La<sub>2</sub>Au<sub>6</sub>Zn (P-3m1) was studied in PET-MAD-S 1.6 (machine-learned potential), where its E<sub>f</sub> equals -0.6 eV/atom.

Within r2SCAN+D3(BJ)-ATM, C<sub>6</sub>H<sub>3</sub>F<sub>3</sub> (C2/c) (at 3 GPa) is found to have an electron effective mass of 2.78 m0.

Al<sub>4</sub>BNP<sub>4</sub> (R3m) was studied in DFT-PBEsol (remark: doubtful), where its electron effective mass equals 0.23 m0.

Within vdW-DF3-opt1, Ca<sub>6</sub>In<sub>2</sub>O (Fm-3m) is found to have a calculated energy gap of 0.0 eV.

Within DFT-HSE06, Zr<sub>3</sub>Rh<sub>2</sub>PdAlIn<sub>2</sub> (Amm2) (+1% biaxial strain in the (001) plane) is found to have a cell volume per atom of 19 A^3/atom.

RuAl<sub>2</sub> (I4/mmm) (+2% uniaxial strain along [110], other dimensions held) was studied in AM05, where its strain energy per atom equals 5.814 meV/atom and its stress along the uniaxial loading direction (positive for tension) equals 6.708 GPa.

U<sub>2</sub>Ni<sub>3</sub>Al (P6<sub>3</sub>/mmc) (+2.4% uniaxial strain along [11-20]) was studied in SevenNet-0 (machine-learned potential), where its cell volume per atom equals 15 A^3/atom.

RhNi<sub>6</sub>Cu (P4/mmm) was studied in PET-OMat-S (machine-learned potential), where its Voigt–Reuss–Hill shear modulus equals 86.81 GPa, its VRH Young's modulus equals 226.7 GPa, its elastic stiffness constant C<sub>11</sub> equals 265.7 GPa, its elastic stiffness constant C<sub>12</sub> equals 154.6 GPa, its elastic stiffness constant C<sub>13</sub> equals 162.7 GPa and its elastic stiffness constant C<sub>33</sub> equals 259.2 GPa.